Q: What does optPBE-vdW give for Pb$_2$Sn$_2$S$_3$Te(100) surface [P$\bar{1}$, No. 2] (20.7 Å film) (remark: doubtful: the cells may differ in a second way, such as a distortion that only some of them made, so their differences needn't come from the stated change)?
A: The CBM depth below vacuum is 4.47 eV.

Q: What does HISS give for CaPbO$_3$(100) surface [Pnma, No. 62] (5.9 Å film)?
A: The CBM depth below vacuum is 4.25 eV.

Q: What does LDA give for a sheet of WSSe [Pm] (1 layer)?
A: The CBM depth below vacuum is 4.16 eV.

Q: What does HSE06 give for a (11-20) film of Cs2KI3 (about 10 Å thick ({110} on the underlying cubic axes), with Rb for the outermost Cs)?
A: The CBM depth below vacuum is 1.58 eV.

Q: What does MS1 give for Mg$_2$Pb$_2$Se$_3$Te(010) surface [P1, No. 1] (10.4 Å film) (remark: doubtful: the cell's symmetry or starting geometry may have kept it from a lower structure)?
A: The CBM depth below vacuum is 3.66 eV.

Q: What does HSE06 give for CdInSbS(11$\bar{2}$0) surface [R3m, No. 160] (6.6 Å film)?
A: The CBM depth below vacuum is 3.73 eV.

Q: What does r2SCAN give for a freestanding sheet of Sc$_2$Bi$_2$Sb$_2$Te$_9$?
A: The CBM depth below vacuum is 4.21 eV.

Q: What does PBEsol give for σ-Ni$_2$P$_2$O$_7$(010) surface (4.9 Å film) (remark: not the ground state)?
A: The CBM depth below vacuum is 6.06 eV.

Q: What does r2SCAN give for the (010) surface of MgCd2ZnO4 [C2/m] (7.9 Å film)?
A: The CBM depth below vacuum is 4.57 eV.

Task: estimate the LDA result for a freestanding sheet of In$_3$Ga$_3$SSe$_5$.
Answer: CBM depth below vacuum 4.54 eV

Task: estimate the HSE06+D3 result for a freestanding sheet of ZrPt$_2$Se$_5$Te [Cm, No. 8] (1 layer) (remark: doubtful).
Answer: CBM depth below vacuum 4.26 eV

Q: What does HSEsol give for CaH$_2$PbO$_2$Br$_2$(010) surface [Cm, No. 8] (7.8 Å film)?
A: The CBM depth below vacuum is 2.24 eV.

Q: What does HISS give for the (100) surface of Sr2ZnPAs [Cmc21] (4.2 Å film)?
A: The CBM depth below vacuum is 2.17 eV.

Task: estimate the HISS result for Ga$_2$AsSb(110) surface [Pmn2$_1$, No. 31] (8.1 Å film).
Answer: CBM depth below vacuum 3.93 eV

Q: What does vdW-DF2 give for Cd$_4$HgSSe$_4$(100) surface [Imm2, No. 44] (8.6 Å film)?
A: The CBM depth below vacuum is 4.97 eV.

Q: What does r²SCAN-L give for a freestanding sheet of Ga$_4$Se$_3$S [C2/m, No. 12] (2 layers)?
A: The CBM depth below vacuum is 3.77 eV.